Simulation summary

The reaction AlCl3(g) → AlCl2* + Cl* (dissociative adsorption; AlCl2 goes to the N atom and Cl to the Ga atom) at two top atoms that surface each other across a trough (bare Ga and bare N) on clean (10-10) surface of GaN (periodic surface cell, 1.32 nm²) was studied in r2SCAN+rVV10 (remark: this method missed its lab check on barriers), where its activation energy from the adsorbed state equals 0.26 eV, its apparent activation energy (TS relative to the separated reactants) equals -3.17 eV and its reverse barrier relative to an intermediate state equals 0.15 eV.